{"compound": "Si", "system": "interstitial hydrogen neighboring selenium at a substitutional site, charge 0, C3v symmetry, local vibrational mode: the 2nd highest of 2, a bend or wag of H across its bond to Si, 2-fold degenerate", "method": "r²SCAN", "remark": "a nearby empty level may soften the modes too much", "deuterium isotopic shift Δν in the harmonic approximation (D substituted for the defect H) [cm⁻¹]": -228.1, "harmonic isotopic frequency ratio ω_H/ωD (D substituted for the H atom of the defect)": 1.398}
{"compound": "monoclinic HfO2", "space_group": "P2_1/c, No. 14", "system": "titanium replacing hafnium neighboring silicon replacing hafnium, charge 0, C1 symmetry, local vibrational mode: the 2nd highest of 2, mainly a stretch of O-Si", "method": "r²SCAN", "remark": "its lab check passed, but had no case like this; may lie within the host's longitudinal optical band", "isotopic shift Δν in the harmonic approximation (³⁰Si relative to ²⁸Si at the Si atom of the defect) [cm⁻¹]": -7.3, "¹⁶O → ¹⁸O isotope shift of the harmonic frequency for an O atom 1.66 Å from the defect Si atom [cm⁻¹]": -23.3}
{"compound": "4H-SiC", "space_group": "P6_3mc, No. 186", "system": "carbon-site vacancy neighboring a silicon-on-carbon antisite defect, 4H polytype, charge +2, C1 symmetry, local vibrational mode: the highest of 2, in a phonon gap", "method": "r²SCAN", "remark": "its lab check passed, but had no case like this", "isotopic shift Δν in the harmonic approximation (³⁰Si relative to ²⁸Si at the Si atom of the defect) [cm⁻¹]": -9.9}
{"compound": "GaN", "system": "nitrogen-on-gallium antisite defect, charge +2, Cs symmetry, local vibrational mode: the highest of 7, mainly a stretch of N-N", "method": "r²SCAN", "ν_harm(¹⁵N) − ν_harm(¹⁴N) for isotopic substitution of the defect N [cm⁻¹]": -23.4, "change in harmonic vibrational wavenumber when one ¹⁴N lying 1.30 Å from the defect's nitrogen is replaced by ¹⁵N [cm⁻¹]": -13.0}
{"compound": "Ge", "system": "tin at a substitutional site neighboring silicon at a substitutional site, at the measured lattice, charge 0, C3v symmetry, local vibrational mode: the highest of 2, 2-fold degenerate", "method": "r²SCAN", "isotopic shift Δν in the harmonic approximation (³⁰Si relative to ²⁸Si at the Si atom of the defect) [cm⁻¹]": -10.4}
{"compound": "α-quartz SiO2", "space_group": "P3221", "system": "N on O's site next to S on O's site, charge +1, C1 symmetry, local vibrational mode: the only one, in a phonon gap", "method": "r²SCAN", "remark": "its lab check passed, but had no case like this", "ν_harm(¹⁵N) − ν_harm(¹⁴N) for isotopic substitution of the defect N [cm⁻¹]": -24.1}
{"compound": "monoclinic ZnGaInO4", "space_group": "P2/m, No. 10", "system": "nitrogen replacing oxygen neighboring aluminum replacing gallium, Ga and Zn ordered in rows, charge +2, C1 but nearly Cs symmetry, local vibrational mode: the highest of 4 found about its light atoms, mainly a stretch of O-N", "method": "r²SCAN", "remark": "its lab check passed, but had no case like this; the defect has a further local mode, which wasn't calculated", "ν_harm(¹⁵N) − ν_harm(¹⁴N) for isotopic substitution of the defect N [cm⁻¹]": -17.7, "¹⁶O → ¹⁸O isotope shift of the harmonic frequency for an O atom 1.40 Å from the defect N atom [cm⁻¹]": -25.5}
{"compound": "α-Al2O3", "space_group": "R-3c, No. 167", "system": "interstitial hydrogen neighboring fluorine replacing oxygen, charge -2, C1 symmetry, local vibrational mode: the 2nd highest of 3, a bend or wag of H across its bonds to Al and Al", "method": "r²SCAN", "deuterium isotopic shift Δν in the harmonic approximation (D substituted for the defect H) [cm⁻¹]": -368.5, "harmonic isotopic frequency ratio ω_H/ωD (D substituted for the H atom of the defect)": 1.368}
{"compound": "monoclinic ZrHfO4", "space_group": "Pc, No. 7", "system": "interstitial nitrogen, polar orthorhombic phase, Hf and Zr in alternate (001) planes, charge -1, at a 3-fold site of O, C1 symmetry, local vibrational mode: the only one, mainly a stretch of O-N", "method": "r²SCAN", "remark": "its lab check passed, but had no case like this", "ν_harm(¹⁵N) − ν_harm(¹⁴N) for isotopic substitution of the defect N [cm⁻¹]": -15.1, "¹⁶O → ¹⁸O isotope shift of the harmonic frequency for an O atom 1.47 Å from the defect N atom [cm⁻¹]": -24.2}
{"compound": "beta-Si3N4", "system": "interstitial hydrogen neighboring carbon replacing silicon, charge +1, C1 symmetry, local vibrational mode: the 5th highest of 5, mostly of atoms other than the defect's H and C, in a phonon gap", "method": "r²SCAN", "remark": "its lab check passed, but had no case like this", "deuterium isotopic shift Δν in the harmonic approximation (D substituted for the defect H) [cm⁻¹]": -14.3, "harmonic isotopic frequency ratio ω_H/ωD (D substituted for the H atom of the defect)": 1.019}